Simulation summary

Q: What does HSE give for tin(IV) sulfate [P3̄]?
A: The calculated band gap is 5.52 eV.